Computed values

[r2SCAN meta-GGA] Rb2TiHF7 in P21/m: electron DOS mass mde = 45 m_0, effective density of states in the conduction band at room temperature = 7.5e+21 per cm³, energy separation to the next conduction band = 0.00 eV, effective mass of holes = 32 m_0, valence-band density-of-states effective mass = 26 m_0, valence band effective density of states Nv at room temperature = 3.4e+21 per cm³
[HSE06 hybrid DFT] Fr3Ag3As2 in #166: theoretical bandgap = 1.95 eV
[r2SCAN meta-GGA] Ti2Mo in #139: real dielectric function ε1(633 nm) = 1.1, imaginary permittivity ε″ at 633 nm = 27
[r2SCAN meta-GGA] Hf2In4Ga in #127: ρ × λ (worst axis) = 51.0 ×10⁻¹⁶ Ω m²
[r2SCAN meta-GGA] YScWO6 in #163: O 2p PDOS per atom integrated over occupied states = 4.9, centre of gravity of the occupied O 2p states with respect to the top of the valence band = -1.94 eV
[r²SCAN+rVV10] C13H15FO2 in P-1: effective mass of holes in the b direction = 9.7 m_0
[HSE06 hybrid DFT] KPtAgH6 in #149: theoretical bandgap = 3.01 eV
[r²SCAN+rVV10] KTaBr3Cl3 in #160: principal EFG component Vzz at the Cl site = 7.93 ×10²¹ V/m², asymmetry parameter of the electric field gradient at Cl = 0.41, magnitude of the Cl quadrupole coupling constant = 15.7 MHz, Cl NQR frequency ν_NQR (highest line) = 8.05 MHz
[r2SCAN meta-GGA] AgAu4ZnAl2 in R-3m: ε″ (interband, 3 eV) = 8.2, ε″ (interband, 5 eV) = 3.4
[r2SCAN meta-GGA] Rh2Si in #225: formation energy from the elements = -0.74 eV atom⁻¹
[r²SCAN + SOC] ordered InAs0.875P0.125 in #216: ΔSO = 0.31 eV, energy separation of the spin-split valence bands = 0.00 meV, spin splitting of the conduction band = 0.00 meV
[r2SCAN meta-GGA] BaSr2IrO5 in #71: electron effective mass along a = 0.52 m_0, effective mass of electrons along the crystallographic b axis = 33 m_0
[r2SCAN meta-GGA] Sc5SbSe4 in #71: unscreened Drude plasma frequency ħω_p = 4.68 eV, minimum Drude plasma frequency over polarization directions = 3.98 eV, lowest plasmon energy ħω_pl = 18.06 eV, solar absorptance αs (opaque) = 50 %, daylight transmittance of a 10 nm film = 65 %, hyperbolic spectral bandwidth Δ(ħω) = 0.00 eV
[HSE06 hybrid DFT] C15H14Cl2FNO3 in #2: theoretical direct band gap = 4.33 eV, theoretical band gap with SOC = 4.28 eV
[r²SCAN + SOC] Nb2Cr2C3 in #12: MAE density = 0.26 MJ/m³, magnetic anisotropy energy (MAE) = 0.064 meV per magnetic atom
[r2SCAN meta-GGA] Ti2FeIr in Fm-3m: log-log slope of magnetic moment versus volume = 2.60, incompressibility K = 191 GPa
[HSE06 hybrid DFT] KCu2MnCl8 in #2: maximum absolute site-projected moment within Mn spheres = 3.73 μB, maximum absolute site-projected moment within Cu spheres = 0.68 μB, maximum absolute site-projected moment within Cl spheres = 0.14 μB
[r2SCAN meta-GGA] CaLaPdAu in #216: bulk elastic modulus = 68 GPa
[r2SCAN meta-GGA] CaP6N12H4 in #64: magnitude of the H quadrupole coupling constant = 0.232 MHz, H NQR frequency ν_NQR (highest line) = 0.184 MHz
[r²SCAN+rVV10] C7H3Cl2NO4 in #2: shear modulus = 6.8 GPa, tensile modulus = 17.7 GPa, negative ratio of transverse to axial strain = 0.30, ρ = 1.87 g cm⁻³, incompressibility K = 13.1 GPa, universal anisotropy = 8.3
[r2SCAN meta-GGA] ZrPdZn4 in #191: first-neighbor distance r(Zn–Zn) = 2.47 Å, nearest-neighbour Pd–Zn distance = 2.81 Å, nearest-neighbour Zr–Zn distance = 2.93 Å
[r²SCAN+rVV10] C12H11ClN2O in P21: mean Bader atomic volume of carbon = 10.0 Å³, mean Bader atomic volume of hydrogen = 5.9 Å³, mean Bader atomic volume of oxygen = 16.6 Å³, mean Bader atomic volume of nitrogen = 14.0 Å³, mean Bader atomic volume of chlorine = 29.7 Å³
[r²SCAN shifted to the HSE06 gap] CuAu-type In0.5Ga0.5P: real part of the refractive index at 589 nm with the electric field perpendicular to c = 3.40, RI at 589 nm (along c) = 3.45
[r²SCAN+rVV10] La8As3Te4S in R-3m: S 3p partial density of states at the Fermi level per eV per S atom = 0.031